DFT results

Crystal	System	Theory	Remark	¹⁷O C_Q [MHz]
InGaZnO4 with an amorphous structure	O atom (bonded to 2 Ga and 1 Zn; 3.66 Å from the defect) at an O vacancy holding one H (charge -1; as H on metal; the missing O was bonded to 1 In and 2 Zn; nearest metals Zn at 1.9 Å, In at 2.2 Å, Zn at 2.4 Å, Ga at 3.0 Å and Zn at 3.5 Å)	LAK on r²SCAN geometries	such values missed their lab check; a learned potential made the glass; metals trap two of the electrons, and in HSE06 such forms are almost never as stable as charge +1	5.71